Task: estimate the r²SCAN result for a neutral Al-on-Ag antisite (next to 8 Ag and 4 Al) in AgAl (C2/m) (24-atom cell).
Answer: average outward breathing displacement of the defect's nearest neighbours -0.019 angstrom and maximum displacement of a host atom from its unrelaxed position 0.087 angstrom

Task: estimate the r²SCAN result for a neutral oxygen vacancy in Ca9Sn3O2 (P-3m1, no. 164) (28-atom cell).
Answer: average outward breathing displacement of the defect's nearest neighbours 0.071 angstrom and maximum displacement of a host atom from its unrelaxed position 0.079 angstrom

Q: What does r²SCAN give for neutral sulfur on the zirconium site (site 2 of 2) in zirconium disulfide (ZrS2) (C2/m, no. 12) (36-atom cell)?
A: The average outward breathing displacement of the defect's nearest neighbours is -0.025 angstrom and the maximum displacement of a host atom from its unrelaxed position is 0.233 angstrom.

Q: What does r²SCAN give for neutral boron on the iron site (14-fold site) in Fe12B5Si (Immm, no. 71) (36-atom cell) (remark: doubtful: the cells may differ in a second way, such as a distortion that only some of them made, so their differences needn't come from the stated change)?
A: The average outward breathing displacement of the defect's nearest neighbours is 0.018 angstrom and the maximum displacement of a host atom from its unrelaxed position is 0.526 angstrom.

Task: estimate the r²SCAN result for a neutral germanium vacancy (site 6 of 6) in Ge5Si2 (Imm2, no. 44) (28-atom cell).
Answer: average outward breathing displacement of the defect's nearest neighbours -0.285 angstrom and maximum displacement of a host atom from its unrelaxed position 0.437 angstrom

Task: estimate the PBEsol result for a neutral S vacancy (site 1 of 3) in Mg2Zn4S3Se3 (Cm) (24-atom cell).
Answer: average outward breathing displacement of the defect's nearest neighbours -0.130 angstrom and maximum displacement of a host atom from its unrelaxed position 0.629 angstrom

Task: estimate the r²SCAN result for a neutral aluminum vacancy in Mg2NiAl3 (P63/mmc, no. 194) (36-atom cell).
Answer: average outward breathing displacement of the defect's nearest neighbours -0.012 angstrom and maximum displacement of a host atom from its unrelaxed position 0.277 angstrom

Task: estimate the r²SCAN result for a neutral zirconium vacancy in Zr2Cr3Si (P63/mmc, no. 194) (36-atom cell).
Answer: average outward breathing displacement of the defect's nearest neighbours -0.015 angstrom and maximum displacement of a host atom from its unrelaxed position 0.296 angstrom

Task: estimate the PBEsol result for a neutral titanium vacancy (site 2 of 2) in Ti2V2CrC5 (R3m, no. 160) (40-atom cell).
Answer: average outward breathing displacement of the defect's nearest neighbours 0.004 angstrom and maximum displacement of a host atom from its unrelaxed position 0.191 angstrom

Q: What does r²SCAN give for a neutral P-on-Ga antisite in GaAl3P2As2 (Amm2) (32-atom cell)?
A: The average outward breathing displacement of the defect's nearest neighbours is 0.050 angstrom and the maximum displacement of a host atom from its unrelaxed position is 0.065 angstrom.

Q: What does r²SCAN give for a neutral iron vacancy in YFeSi (P4/nmm, no. 129) (24-atom cell)?
A: The average outward breathing displacement of the defect's nearest neighbours is -0.011 angstrom and the maximum displacement of a host atom from its unrelaxed position is 0.079 angstrom.

Task: estimate the r²SCAN result for a neutral sulfur vacancy (next to 6 Sn) in SnPbS2 (Pmmm, no. 47) (24-atom cell).
Answer: average outward breathing displacement of the defect's nearest neighbours -0.064 angstrom and maximum displacement of a host atom from its unrelaxed position 0.133 angstrom

Task: estimate the PBEsol result for neutral iron on the gallium site in ScFe4Ga4Al4 (I4/mmm, no. 139) (26-atom cell).
Answer: average outward breathing displacement of the defect's nearest neighbours -0.034 angstrom and maximum displacement of a host atom from its unrelaxed position 0.096 angstrom

Task: estimate the r²SCAN result for a neutral platinum vacancy in WRu2Pt (P4/mmm, no. 123) (32-atom cell).
Answer: average outward breathing displacement of the defect's nearest neighbours -0.048 angstrom and maximum displacement of a host atom from its unrelaxed position 0.074 angstrom

Task: estimate the r²SCAN result for neutral palladium on the vanadium site (site 2 of 7) in V13Pd3 (Amm2, no. 38) (32-atom cell).
Answer: average outward breathing displacement of the defect's nearest neighbours 0.026 angstrom and maximum displacement of a host atom from its unrelaxed position 0.059 angstrom

Task: estimate the r²SCAN result for a neutral silicon vacancy (site 3 of 7) in Ge5Si7 (Pm, no. 6) (24-atom cell).
Answer: average outward breathing displacement of the defect's nearest neighbours -0.545 angstrom and maximum displacement of a host atom from its unrelaxed position 2.107 angstrom